DFT results

DFT-r2SCAN run on InPd8Si2 [No. 12] finished: interband ε2 at 3 eV = 9.6, interband ε2 at 5 eV = 5.7
r2SCAN+U run on PaFeAsO5 [No. 15] finished: enthalpy of formation = -2.32 eV/atom
r2SCAN+rVV10 shifted to the HSE06 gap run on C14H14S2 [No. 4] finished: threshold energy for direct absorption of 1 per micrometer = 4.59 eV, calculated energy difference ΔE (absorption onset minus band gap) = 0.03 eV, threshold energy for direct absorption of 10 per micrometer = 4.60 eV, direct absorption coefficient at 589 nm = 0.00 per μm, ideal solar conversion efficiency of a 0.5 micron thick PV cell without phonon-assisted absorption = 0.0 %
DFT-r2SCAN run on M'-gadolinium tantalate finished: magnitude of CQ(Ta) = 2193 MHz, maximum tantalum nuclear quadrupole resonance (NQR) frequency = 467 MHz
DFT-r2SCAN run on NiCo5Sc2B2 [No. 127] finished: number of 2p electrons per boron atom in filled states = 2.8, B 2p-band center vs. EF (occupied states) = -4.04 eV
DFT-r2SCAN run on In2Ti6N [No. 123] finished: net magnetization = 0.53 μB per atom
DFT-r2SCAN run on AlOsCoTi [No. 216] finished: calculated direct band gap = 0.28 eV, calculated fundamental gap including spin–orbit effects = 0.16 eV
r2SCAN+rVV10 shifted to the HSE06 gap run on C9H14N2O2S2 [No. 2] finished: threshold energy for direct absorption of 1 per micrometer = 4.00 eV, calculated energy difference ΔE (absorption onset minus band gap) = 0.40 eV, threshold energy for direct absorption of 10 per micrometer = 4.39 eV, direct absorption coefficient at 589 nm = 0.00 per μm, ideal solar conversion efficiency of a 0.5 micron thick PV cell without phonon-assisted absorption = 0.1 %
DFT-r2SCAN run on Y3Ir3Si [C2/m] finished: plasma frequency ωp = 2.72 eV, root-mean-square Fermi velocity = 3.60 ×10⁵ m/s, resistivity–mean free path product (ρλ) = 25.0 ×10⁻¹⁶ Ω m², minimum plasma energy ħω_p = 1.78 eV, largest intraband plasma frequency = 3.23 eV, ρ0λ along the best axis = 18.2 ×10⁻¹⁶ Ω m²
DFT-r2SCAN run on LaSi10 [No. 194] finished: density of electronic states at εF = 0.32 per eV per atom
DFT-r2SCAN run on Rh3Li3GeO8 [No. 166] finished: V/N = 9.9 Å³ per atom
DFT-r2SCAN run on Au2Sr2Ba [No. 127] finished: ħω_p (intraband, unscreened) = 2.11 eV, lowest plasmon energy = 7.98 eV, negative of the ratio of the real to the imaginary part of the permittivity at 633 nm = 0.79, opaque-surface solar absorptance α_sol = 40 %, daylight transmission at 10 nm thickness = 49 %, width of the hyperbolic region = 0.00 eV
r2SCAN+rVV10 run on C11H8N2 [P-1] finished: VB1–VB2 splitting = 0.01 eV
DFT-r2SCAN run on Al3Zr5Y [No. 193] finished: (ρλ)_max (worst transport axis) = 20.9 ×10⁻¹⁶ Ω m²
r2SCAN+U run on Li2VF5·H2O [No. 2] finished: number of 3d electrons per vanadium atom in filled states = 2.9, centroid of the occupied V 3d PDOS (E_VBM = 0) = -2.27 eV, number of 2p electrons per oxygen atom in filled states = 5.0, centroid of the occupied O 2p PDOS (E_VBM = 0) = -6.09 eV, number of 1s electrons per hydrogen atom in filled states = 0.3, centroid of the occupied H 1s PDOS (E_VBM = 0) = -8.87 eV
DFT-r2SCAN run on SnNi8Mg3 [No. 160] finished: Ni 3d partial density of states at the Fermi level per eV per Ni atom = 1.08, Sn 5s partial density of states at the Fermi level per eV per Sn atom = 0.090, Sn 5p partial density of states at the Fermi level per eV per Sn atom = 0.35
DFT-r2SCAN run on Ge2SbO6 [No. 15] finished: interband ε2 at 0.5 eV = 2.9, interband ε2 at 0.75 eV = 2.0, interband ε2 at 1 eV = 2.5, interband ε2 at 1.25 eV = 1.9, interband ε2 at 1.5 eV = 0.51, interband ε2 at 2 eV = 0.02
DFT-r2SCAN run on In4Fe2Sc5 [No. 55] finished: max. atomic-sphere spin moment ms = 2.27 Bohr magnetons, relative energy of the lowest-lying non-altermagnetic spin structure (lowest altermagnet taken as zero) = -92 meV per magnetic atom
DFT-r2SCAN run on Cr3MnCu2S8 [No. 53] finished: density of electronic states at εF = 0.33 per eV per atom
DFT-r2SCAN run on RbAl(SeO3)(SeO4) [R-3m] finished: effective mass of holes in the a–b plane = 1.4 m0
r2SCAN+rVV10 run on UIn2Cl4F2 [No. 12] finished: shortest U–F bond length = 2.09 Å, shortest U–Cl bond length = 2.67 Å, shortest In–F bond length = 2.68 Å
DFT-r2SCAN run on rosenhahnite (Ca3Si3O10H2) finished: number of 1s electrons per hydrogen atom in filled states = 0.4, centroid of the occupied H 1s PDOS (E_VBM = 0) = -6.68 eV, number of 3p electrons per silicon atom in filled states = 0.9, centroid of the occupied Si 3p PDOS (E_VBM = 0) = -4.03 eV, number of 2p electrons per oxygen atom in filled states = 5.2, centroid of the occupied O 2p PDOS (E_VBM = 0) = -2.40 eV
DFT-r2SCAN run on LaMgPd4Al2 [R-3m] finished: ε1 at 633 nm = -11, imaginary part of the dielectric constant at a wavelength of 633 nm = 9.3
r2SCAN+U run on PuNiMgO6 [No. 15] finished: max. atomic-sphere spin moment ms = 1.25 Bohr magnetons
r2SCAN+rVV10 shifted to the HSE06 gap run on Cu3Fr3As2 [No. 166] finished: long-wavelength refractive index = 2.62, high-frequency dielectric constant ε∞ = 6.85, index of refraction n for 589 nm light = 3.08, Δn(λ → ∞) = 0.095, birefringence (λ = 589 nm) = 0.205, threshold energy for direct absorption of 1 per micrometer = 1.94 eV
DFT-r2SCAN run on MgTeO4 [P21/c] finished: Bader volume averaged over Mg sites = 4.7 Å3, Bader volume averaged over Te sites = 8.5 Å3, Bader volume averaged over O sites = 13.4 Å3
DFT-r2SCAN run on AlAgCa2 [No. 123] finished: interband ε2 at 3 eV = 7.4, interband ε2 at 5 eV = 3.6
r2SCAN+rVV10 run on MgSr2BaBr8 [No. 10] finished: effective mass of electrons along the crystallographic b axis = 0.41 m0, conduction-band effective mass along a = 0.47 m0, me*[001] = 0.50 m0
DFT-r2SCAN run on RuCo2La [No. 160] finished: mean Bader charge on lanthanum atoms = 1.48 e, mean Bader charge on cobalt atoms = -0.28 e, mean Bader charge on ruthenium atoms = -0.91 e
DFT-r2SCAN run on Ti5MoN6 [C2/m] finished: elastic constant C46 = 46.9 GPa
DFT-r2SCAN run on AgPd2Y [No. 225] finished: L* = 67, CIELAB red-green coordinate a* = 6, color parameter b* = -2, CIELAB chroma C* = 6
DFT-r2SCAN run on In4Mg2CaSr [No. 166] finished: R(450 nm) = 67 %, R(550 nm) = 66 %, R(633 nm) = 61 %, R(650 nm) = 61 %